DFT results

Q: What does ωB97M-V//ωB97X-D3(BJ) give for the ligand redistribution HfI4(g) + SiH2Cl2(g) → HfClI3(g) + SiH2ClI(g) (remark: not checked against measurements)?
A: The ΔH of reaction at 298 K is 0.4 kJ mol⁻¹, the reaction free energy ΔG at 100 °C and 1 bar is -8.8 kJ mol⁻¹, the reaction free energy ΔG at 200 °C and 1 bar is -11.6 kJ mol⁻¹, the reaction free energy ΔG at 300 °C and 1 bar is -14.3 kJ mol⁻¹ and the reaction free energy ΔG at 400 °C and 1 bar is -17.1 kJ mol⁻¹.

Task: estimate the CCSD(T)//PBE0-D3(BJ) result for the gas-phase reaction Ge2H6 → GeH(GeH3) + H2 (remark: not checked against measurements).
Answer: enthalpy change of the reaction at 298 K 157.0 kJ mol⁻¹

Q: What does ωB97M-V//ωB97X-D3(BJ) give for Al(CH3)2Cl + SiHCl3 → Al(SiCl3)(CH3)2 + HCl (silylation, gas phase) (remark: not checked against measurements)?
A: The ΔH of reaction at 298 K is 162.6 kJ mol⁻¹, the reaction free energy ΔG at 100 °C and 1 bar is 167.7 kJ mol⁻¹, the reaction free energy ΔG at 200 °C and 1 bar is 170.1 kJ mol⁻¹, the reaction free energy ΔG at 300 °C and 1 bar is 172.4 kJ mol⁻¹ and the reaction free energy ΔG at 400 °C and 1 bar is 174.8 kJ mol⁻¹.

Q: What does PW6B95-D3(BJ)//ωB97X-D3(BJ) give for AlH(CH3)2 + Si2H6 → AlH(SiH3)(CH3) + SiH3CH3 (silylation, gas phase) (remark: not checked against measurements)?
A: The ΔH of reaction at 298 K is 1.4 kJ mol⁻¹.

Task: estimate the CCSD(T)//PBE0-D3(BJ) result for the gas-phase reaction AsI3 + NH3 → AsI2(NH2) + HI (remark: not checked against measurements).
Answer: enthalpy change of the reaction at 298 K 61.7 kJ mol⁻¹

Task: estimate the r2SCAN-D4//ωB97X-D3(BJ) result for NbBr5 + Si2H6 → Nb(SiH3)Br4 + SiH3Br (silylation, gas phase) (remark: not checked against measurements).
Answer: ΔH of reaction at 298 K 19.7 kJ mol⁻¹

Q: What does PBE0-D3(BJ)//ωB97X-D3(BJ) give for the vapor-phase reaction of the acetylacetonate complex Cu(acac) with H2 yielding CuH2(acac) (acac: acetylacetonate) (remark: the same calculation in ωB97M-V missed its lab check on transition metals' reaction enthalpies; a species has a lower, rearranged form; a species is a high-lying triplet, not what would really form)?
A: The ΔH of reaction at 298 K is 223.1 kJ mol⁻¹.

Q: What does CCSD(T)//ωB97X-D3(BJ) give for the gas-phase silylation SiHCl3 + SiH4 → SiH3SiCl3 + H2 (remark: not checked against measurements)?
A: The ΔH of reaction at 298 K is 13.4 kJ mol⁻¹.

Task: estimate the PBE0-D3(BJ)//ωB97X-D3(BJ) result for the gas-phase reaction SiCl3(CH2CH2CH3) + cyclo[NHSiH2NHSiH2] → SiCl2(CH2CH2CH3)(cyclo[NSiH2NHSiH2]) + HCl (second reactant: a molecular model of a silazane ring of two Si; surface modeled: silicon nitride) (remark: not checked against measurements; a structure keeps a stray imaginary mode).
Answer: ΔH of reaction at 298 K -0.6 kJ mol⁻¹

Q: What does CCSD(T)//PBE0-D3(BJ) give for the gas-phase reaction PH2(vinyl) → PH + C2H4 (remark: not checked against measurements)?
A: The enthalpy change of the reaction at 298 K is 191.4 kJ mol⁻¹.

Task: estimate the optB88-vdW//PBE0-D3(BJ) result for the gas-phase reaction Rh(C2H4)2(acac) → Rh(C2H4)(acac) + C2H4 (acac: acetylacetonate) (remark: not checked against measurements).
Answer: molar reaction enthalpy at 298 K 176.0 kJ mol⁻¹

Q: What does PBE0-D3(BJ)//ωB97X-D3(BJ) give for the gas-phase abstraction Ru(PhEt)(chd) + OH → Ru(cyclo[C(CHCH3)CHCHCHCHCH])(chd) + H2O (PhEt: ethylbenzene, chd: 1,3-cyclohexadiene) (remark: the same calculation in ωB97M-V missed its lab check on transition metals' reaction enthalpies)?
A: The ΔH of reaction at 298 K is -119.3 kJ mol⁻¹.

Q: What does optB88-vdW//PBE0-D3(BJ) give for the gas-phase reaction CoI2 → CoI + I (remark: not checked against measurements; spin-orbit coupling is treated only roughly)?
A: The molar reaction enthalpy at 298 K is 276.5 kJ mol⁻¹.

Task: estimate the RPBE//PBE0-D3(BJ) result for the gas-phase reaction AlCl2F → AlCl2 + F (remark: not checked against measurements).
Answer: molar reaction enthalpy at 298 K 603.5 kJ mol⁻¹

Q: What does PBE0-D3(BJ) give for the gas-phase reaction BiH2(NEt2) → BiH3 + EtN=CHMe (remark: not checked against measurements)?
A: The enthalpy change of the reaction at 298 K is 46.5 kJ mol⁻¹ and the entropy of reaction at 298 K and 1 bar is 164 J/(mol K).

Q: What does CCSD(T)//PBE0-D3(BJ) give for the gas-phase reaction Co(CO)4 → Co(CO)3 + CO (remark: the same calculation in ωB97M-V missed its lab check)?
A: The molar reaction enthalpy at 298 K is 140.6 kJ mol⁻¹.

Q: What does rev-vdW-DF2//PBE0-D3(BJ) give for the gas-phase reaction Si(CH3)3(N(C(CH3)(NCH3))(CH3)) → Si(CH3)3(NC(CH3)(NCH3)) + CH3 (remark: not checked against measurements; a species has a lower, rearranged form)?
A: The molar reaction enthalpy at 298 K is 322.2 kJ mol⁻¹.

Q: What does ωB97M-V//PBE0-D3(BJ) give for the gas-phase reaction Y(iPr-fmd)3 + H2O → Y(OH)(iPr-fmd)2 + HiPr-fmd (iPr-fmd: N,N'-diisopropylformamidinato) (remark: not checked against measurements)?
A: The enthalpy change of the reaction at 298 K is 46.5 kJ mol⁻¹, the free energy change ΔG for the reaction at 298 K, 1 bar is 20 kJ mol⁻¹, the free energy change ΔG for the reaction at 500 K, 1 bar is -1 kJ mol⁻¹ and the free energy change ΔG for the reaction at 700 K, 1 bar is -22 kJ mol⁻¹.

Q: What does CCSD(T)//PBE0-D3(BJ) give for the gas-phase reaction Sn(NMe2)4 + H2S → Sn(NMe2)3(SH) + HNMe2 (remark: not checked against measurements)?
A: The enthalpy change of the reaction at 298 K is -58.0 kJ mol⁻¹.

Q: What does CCSD(T)//ωB97X-D3(BJ) give for the gas-phase oxidative addition CuCp + NH3 → CuH(NH2)Cp (remark: the same calculation in ωB97M-V missed its lab check on transition metals' reaction enthalpies; a large T1 diagnostic; a species has a lower, rearranged form; a species is a high-lying triplet, not what would really form)?
A: The ΔH of reaction at 298 K is 185.6 kJ mol⁻¹.

Q: What does RPBE//PBE0-D3(BJ) give for the gas-phase reaction Al(CH2CHCH2)(CH3)2 → Al(CH2CHCH)(CH3) + CH4 (remark: not checked against measurements)?
A: The molar reaction enthalpy at 298 K is 67.8 kJ mol⁻¹.

Q: What does r2SCAN+rVV10//PBE0-D3(BJ) give for the gas-phase reaction ZrI3 → ZrI2 + I (remark: not checked against measurements; a ground state's spin is unsure)?
A: The molar reaction enthalpy at 298 K is 360.3 kJ mol⁻¹.

Task: estimate the CCSD(T)//PBE0-D3(BJ) result for the gas-phase reaction AlHMe2 + HF → AlMe2F + H2.
Answer: enthalpy change of the reaction at 298 K -184.8 kJ mol⁻¹

Q: What does rev-vdW-DF2//PBE0-D3(BJ) give for the gas-phase reaction SiI3N(CH3)2 → SiI2N(CH3)2 + I?
A: The molar reaction enthalpy at 298 K is 261.9 kJ mol⁻¹.